Formula  Space group  System  Theory  Remark  Result
ordered Hf0.5Zr0.5O2  Pc  La–C complex (La_Zr–C_O), polar orthorhombic phase, Hf and Zr in alternate (001) planes, charge 0, at a 3-fold site of O, C1 symmetry  RPBE at r²SCAN's lattice  -  C–O bond length at the defect 1.448 Å
monoclinic ZrO2  -  Mg–C complex (Mg_Zr–C_O), charge 0, at a 3-fold site of O, C1 symmetry  RPBE at r²SCAN's lattice  -  C–O bond length at the defect 1.320 Å
Pt(111)-(2×2) with 0.25 ML of O in fcc sites  -  C atom (in C8H10O2Ru; bonded to O and Ru, and to Pt of the surface; one of 2 alike) of the adsorbed product of the step Ru(dmbd)(CO)3 → Ru(dmbd)(CO)2* + CO* (dmbd = 2,3-dimethylbutadiene), coverage 0.94 per nm²  r²SCAN+rVV10  the program warned about the relaxation's electronic state; the product may have lower forms  r(C-O) 1.17 Å; r(C-Ru) 2.02 Å; adsorbate–substrate bond distance d(C–Pt) 2.03 Å; height h above the top non-H atom of the adsorbate-free slab 1.0 Å
ferroelectric orthorhombic HfO2  -  La–C complex (La_Hf–C_O), charge -1, at a 4-fold site of O, C1 symmetry  HSE06 at r²SCAN's lattice  -  C–O bond length at the defect 1.560 Å